Simulation summary

Crystal & Symmetry & Case & Functional & Remark & Result \\
\hline
Ti6MoCo5 & Immm & - & EAM (force field) & - & G_Hill 34.25 GPa; Hill-averaged Young's modulus 94.29 GPa; νH 0.377; polycrystalline longitudinal sound velocity 5.215 km s⁻¹; transverse elastic wave velocity in the polycrystal 2.320 km s⁻¹; Debye temperature from elastic wave velocities 317.9 K \\
GaB2As2Sb & Cm & neutral F at an interstitial site (F_i), 30-atom simulation cell & N12 & doubtful: the average over energy may be far from the value at the Fermi level itself, and can even change the other way & density of states within about 0.4 eV of the Fermi energy 0.089 states/eV per atom \\